Computed values

Within r2SCAN, the P_Si-Va_N associate in β-Si3N4 (on the N site with 3 Si neighbours at a mean 1.74 Å, net spin 1 μB at charge -1 and 0 μB at charge -2) (remark: one charge is never the lowest (negative U); such energies were too low in their lab check) is found to have a vertical optical emission energy, conduction band to defect, charge -1 before capture of 0.08 eV, a vertical absorption energy for exciting an electron from the defect at charge -2 to the conduction band of 2.71 eV, a vertical emission energy for radiative capture of a hole by the defect in charge state -2 of 2.28 eV and a vertical valence-band-to-defect transition energy, initial charge -1 of 4.91 eV.

Sn on Hf's site next to interstitial H in monoclinic HfO2 (space group P21/c) (net spin 0 μB at charge +1 and 1 μB at charge 0) was studied in HSE06 (remark: one charge is never the lowest (negative U); the host also self-traps holes; such energies were too low in their lab check), where its vertical emission energy for radiative capture of a hole by the defect in charge state 0 equals 3.10 eV and its vertical valence-band-to-defect transition energy, initial charge +1 equals 5.59 eV.